DFT results

Q: What does BEEF-vdW give for Hg₂Zn₂Se₃Te (Cm) ((001) in-plane biaxial strain of +2.4%)?
A: The mean atomic volume is 29.9 Å3/atom.

Q: What does HSE06 give for Ba₃CdN₂O (P4/mmm) (remark: doubtful)?
A: The harmonic average of the effective mass of holes over crystal directions is 0.621 mₑ.

Task: estimate the HSE06 result for Sn₅Pb₃Si₂ (Cm) (at the lattice parameters of Sn₅Ge₃Si₂).
Answer: calculated VBM–CBM gap 0.00 eV

Task: estimate the HSE03 result for VRh (Pmma).
Answer: calculated VBM–CBM gap 0.00 eV

Q: What does MACE-MPA-0 (machine-learned potential) give for Na₂Hf₂O₅ (C2/m)?
A: The mean atomic volume is 16.7 Å3/atom.

Task: estimate the GGA-PBEsol result for MgCoO2 (P4/mmm) (remark: not the ground state).
Answer: mean atomic volume 9.0 Å3/atom

Q: What does HSE06 give for Cu₂Al₃ (P3̄m1)?
A: The N(E) within ~0.2 eV of E_F is 0.206 states/eV per atom.

Q: What does GGA-PBEsol give for Sc₄P₃N (Pm3̄m)?
A: The mean atomic volume is 16.5 Å3/atom.

Task: estimate the LDA+U result for Cs₅CuO₂Te (P4/mmm) (at a pressure of 0.5 GPa).
Answer: mean atomic volume 33.7 Å3/atom

Task: estimate the GGA-PBEsol result for Ba₄LiZn (P4/mmm) (remark: without LO-TO splitting).
Answer: highest Γ-point phonon frequency 240 cm⁻¹

Task: estimate the SCAN+rVV10 result for ScAl₃O₆ (P6̄m2).
Answer: formation energy per atom -3.25 eV atom⁻¹

Q: What does HSE12 give for Ba₂V₃O₉ (P2₁) ((001) in-plane biaxial strain of +1%)?
A: The net magnetic moment μ is 0.07 μB/atom.

Task: estimate the LDA result for V₆WSn (Pm3̄).
Answer: N(E) within ~0.2 eV of E_F 0.810 states/eV per atom

Q: What does MACE-MPA-0 (machine-learned potential) give for Ti₃TaC₂ (R3̄m)?
A: The formation energy per atom is -0.66 eV atom⁻¹.

Task: estimate the GGA-PBEsol result for nickel monoboride (I4₁/amd) (remark: without LO-TO splitting).
Answer: highest Γ-point phonon frequency 786 cm⁻¹

Task: estimate the SOGGA result for AlB2N3 (I-4m2) (+1% biaxial strain in the (001) plane, other dimensions held).
Answer: energy relative to the unstrained structure 2.992 meV per atom and mean in-plane stress σ_∥ (positive = tensile) 6.897 GPa

Task: estimate the HSE06 result for InAlSe₃ (Cc).
Answer: calculated VBM–CBM gap 2.11 eV

Task: estimate the HSE06 result for Ti2TaAlC2 (P63mc).
Answer: calculated VBM–CBM gap 0.00 eV

Task: estimate the HSE06 result for Y2NiAg (Amm2) (on the lattice of Y2PtAg).
Answer: lowest optical phonon frequency at Γ (imaginary shown as negative) 80.05 cm⁻¹

Task: estimate the optB88-vdW result for NbIrPb (F-43m).
Answer: c44 49.25 GPa, Poisson's ratio ν_H in the Hill approximation 0.346, polycrystalline longitudinal elastic wave velocity v_l 4.211 km s⁻¹, v_t (polycrystal) 2.043 km s⁻¹ and θ_D^el 245.7 K

Q: What does r²SCAN give for InAl₃P₃Sb (Pmm2) ((001) in-plane biaxial strain of +3%) (remark: without LO-TO splitting)?
A: The highest Γ-point phonon frequency is 406 cm⁻¹.

Task: estimate the r²SCAN result for SrScPt₂Ga₂ (P3̄m1).
Answer: phonon-induced electrical resistivity parallel to the basal plane at 300 K 17.50 micro-ohm cm, phonon-limited resistivity along the c axis at 300 K 66.83 micro-ohm cm, electron-phonon coupling constant λ 0.436 and electron mean free path at 300 K 6.121 nm

Q: What does MACE-MPA-0 (machine-learned potential) give for InGaAlP3 (P3m1)?
A: The polycrystalline shear modulus in the Voigt-Reuss-Hill approximation is 38.11 GPa, the VRH-averaged elastic modulus E is 98.78 GPa, the c11 is 136.8 GPa, the c12 is 52.79 GPa, the c13 is 47.22 GPa and the c33 is 158.7 GPa.

Q: What does LAK give for MgY₂Cu (P4mm)?
A: The mean atomic volume is 25.5 Å3/atom.

Q: What does SG4 give for Zn2Cd2Se3Te (Pm)?
A: The bulk elastic modulus is 52 GPa.

Task: estimate the r²SCAN result for InAl4AsSb4 (R3m).
Answer: formation energy per atom -0.29 eV atom⁻¹

Task: estimate the r²SCAN result for K₃Ag₃Sb₂ (R3̄m).
Answer: low-frequency dielectric constant 12.5

Task: estimate the DD-RSH-CAM+SOC result for Ca₂GaNbO₆ (I4/m).
Answer: calculated VBM–CBM gap 6.61 eV

Q: What does HSE06 give for ScTiPtGa (P4mm)?
A: The calculated VBM–CBM gap is 0.00 eV.

Task: estimate the GGA-PBEsol result for Zr₂AlN (R3̄m).
Answer: N(E) within ~0.2 eV of E_F 0.367 states/eV per atom, ⟨v_F⟩ 4.553 10⁵ m/s, polarization-averaged intraband plasma energy 3.941 eV, free-carrier plasma energy in the ab plane 3.932 eV, c-axis Drude plasma frequency 3.960 eV and directionally averaged resistivity–mean free path product 17.23 10⁻¹⁶ Ω m²

Q: What does HSE06 give for SrSnSO₆ (P312) (remark: doubtful: it includes the strain energy of another functional's geometry)?
A: The formation energy per atom is -1.62 eV atom⁻¹.

Q: What does LDA give for LiPd₂Cu₉ (P3̄m1) (remark: doubtful: it includes the strain energy of another functional's geometry)?
A: The formation energy per atom is -0.08 eV atom⁻¹.